Calculated properties

We ran rev-vdW-DF2//r²SCAN+rVV10 on the reaction O-H* + MoCl5 → O-MoCl4* + HCl at a full inhibitor layer of (dimethylamino)dimethyl(octyl)silane (bound by SiMe2(nOct)(NMe2) + H* → SiC10H23* + C2H7N; 2.8 per nm²), less one molecule per cell, on amorphous SiO2 with 4.1 OH per nm² (1.45 nm² cell) (remark: not checked against measurements; one patch of a glass that a learned potential made; the reference layer relaxed to a lower form; the slab has a lower form) and found that its transition-state level, with the zero of energy at the separated reactants is 0.13 eV, its barrier height measured from the adsorbed state is 0.74 eV, its change in transition-state energy due to the inhibitor (inhibited − uninhibited, most favorable site on each) is 0.44 eV, its energy of the adsorbed products relative to the separated reactants is 0.11 eV and its net reaction energy with reactants and products at infinite separation is 0.02 eV.

When the reaction [C5H7O2]* + HfCp2Me2 → Me* + [C5H7O2]Hf(C5H5)2Me* (HfCp2Me2 = bis(cyclopentadienyl)dimethylhafnium) at a full inhibitor layer of acetylacetone (enol) (bound by Hacac → C5H7O2* + ½ H2; 2.5 per nm²), less one molecule per cell, on bare Ru(0001) (1.57 nm² cell) is calculated with r²SCAN+rVV10 (remark: not checked against measurements; from a constrained structure, not a true saddle), the transition-state level, with the zero of energy at the separated reactants is -0.34 eV and the barrier height measured from the adsorbed state is 0.81 eV.

We ran optB88-vdW//r²SCAN+rVV10 on the reaction NiCp2 → Ni(C5H5)* + C5H5* (NiCp2 = bis(cyclopentadienyl)nickel) at a full inhibitor layer of butanethiol (bound by BuSH → C4H9S* + ½ H2; 5.6 per nm²) on bare TiN(100) (1.78 nm² cell) (remark: not checked against measurements; from a constrained structure, not a true saddle; the inhibitors move aside, over an unknown barrier; the reference layer relaxed to a lower form) and found that its transition-state level, with the zero of energy at the separated reactants is 6.13 eV, its barrier height measured from the adsorbed state is 6.67 eV and its change in transition-state energy due to the inhibitor (inhibited − uninhibited, most favorable site on each) is 7.85 eV.

When the reaction [C6H13S]* + MoO2Cl2 → Cl* + [C6H13S]MoO2Cl* at a full inhibitor layer of hexanethiol (bound by HexSH → C6H13S* + ½ H2; 5.9 per nm²), less one molecule per cell, on clean molybdenum (110) surface (1.54 nm² periodic slab model) is calculated with optB88-vdW//r²SCAN+rVV10 (remark: not checked against measurements; the reference layer relaxed to a lower form; the top may be a constrained point on the way into the layer), the transition-state level, with the zero of energy at the separated reactants is 0.18 eV.

We ran r²SCAN+rVV10 on the reaction [C7H5O2]* + Hf(NMe2)4 → NMe2* + [C7H5O2]Hf(NMe2)3* (Hf(NMe2)4 = tetrakis(dimethylamido)hafnium) at a full inhibitor layer of benzoic acid (bound by PhCOOH → C7H5O2* + ½ H2; 2.0 per nm²) on clean tungsten (110) surface (1.48 nm² periodic slab model) (remark: not checked against measurements) and found that its transition-state level, with the zero of energy at the separated reactants is 1.57 eV, its barrier height measured from the adsorbed state is 2.48 eV and its energy of the adsorbed products relative to the separated reactants is -0.39 eV.

When the reaction O-[C3H9Si]* + MoO2Cl2 → O-MoO2Cl* + [C3H9Si]Cl at a full inhibitor layer of (dimethylamino)trimethylsilane (bound by SiMe3(NMe2) + H* → SiC3H9* + C2H7N; 3.1 per nm²) on surface-hydroxylated (-111)-oriented monoclinic HfO2 carrying 2.3 terminally bound and 2.3 bridged OH per nm² (1.31 nm² periodic slab model) is calculated with optB88-vdW//r²SCAN+rVV10 (remark: not checked against measurements; an unconfirmed saddle), the transition-state level, with the zero of energy at the separated reactants is 0.48 eV and the barrier height measured from the adsorbed state is 0.94 eV.

When the reaction Hf(NMe2)4 → Hf(NMe2)3* + NMe2* (Hf(NMe2)4 = tetrakis(dimethylamido)hafnium) at a full inhibitor layer of butanethiol (bound by BuSH → C4H9S* + ½ H2; 5.9 per nm²) on clean copper (100) surface (1.01 nm² periodic slab model) is calculated with r²SCAN+rVV10 (remark: not checked against measurements; a surface atom is drawn up, over an unknown barrier; from a constrained structure, not a true saddle; its electronic state is in doubt), the transition-state level, with the zero of energy at the separated reactants is 3.46 eV and the barrier height measured from the adsorbed state is 4.17 eV.

When the reaction MoCl5 → MoCl4* + Cl* at a full inhibitor layer of (dimethylamino)trimethylsilane (bound by SiMe3(NMe2) → SiC5H14N* + ½ H2; 1.9 per nm²), less one molecule per cell, on bare Ir(111) (1.59 nm² cell) is calculated with rev-vdW-DF2//r²SCAN+rVV10 (remark: not checked against measurements), the transition-state level, with the zero of energy at the separated reactants is -3.42 eV, the barrier height measured from the adsorbed state is 0.27 eV, the change in transition-state energy due to the inhibitor (inhibited − uninhibited, most favorable site on each) is -0.12 eV and the energy of the adsorbed products relative to the separated reactants is -3.73 eV.

When the reaction Ru(EtCp)2 → Ru(EtCp)* + EtCp* (Ru(EtCp)2 = bis(ethylcyclopentadienyl)ruthenium) on bare NiSi(010) surface, indexed in Pnma with b as the shortest axis (1.13 nm² periodic slab model) is calculated with r²SCAN+rVV10 (remark: this method missed its lab check on barriers; a higher saddle may lie on the way; crowded by its periodic images; the slab has a lower form), the transition-state level, with the zero of energy at the separated reactants is -1.88 eV.

When the reaction O-H* + InMe3 → O-InMe2* + CH4 (InMe3 = trimethylindium) at a full inhibitor layer of (dimethylamino)trimethylsilane (bound by SiMe3(NMe2) + H* → SiC3H9* + C2H7N; 2.7 per nm²), less one molecule per cell, on amorphous Al2O3 with 7.2 OH per nm² (1.11 nm² cell) is calculated with optB88-vdW//r²SCAN+rVV10 (remark: not checked against measurements; one patch of a glass that a learned potential made; the slab has a lower form), the transition-state level, with the zero of energy at the separated reactants is -0.52 eV, the barrier height measured from the adsorbed state is 0.84 eV, the change in transition-state energy due to the inhibitor (inhibited − uninhibited, most favorable site on each) is 0.35 eV, the energy of the adsorbed products relative to the separated reactants is -2.50 eV and the net reaction energy with reactants and products at infinite separation is -2.11 eV.

When the reaction [C9H21NO3Si]H* + Ru(EtCp)2 → [C9H21NO3Si]Ru(EtCp)* + EtCpH (Ru(EtCp)2 = bis(ethylcyclopentadienyl)ruthenium) at a full inhibitor layer of (3-aminopropyl)triethoxysilane (bound by APTES → SiC9H22NO3* + H*; 1.7 per nm²) on amorphous Si3N4, surface groups: 4.3 NH2/nm² + 4.3 NH/nm² (1.16 nm² periodic slab model) is calculated with rev-vdW-DF2//r²SCAN+rVV10 (remark: not checked against measurements; a spectator ligand has slipped on or left its metal; an unconfirmed saddle; its edge-sharing tetrahedra may be unusually reactive; one patch of a glass that a learned potential made; the reference layer relaxed to a lower form; the slab has a lower form), the transition-state level, with the zero of energy at the separated reactants is 2.78 eV and the barrier height measured from the adsorbed state is 3.56 eV.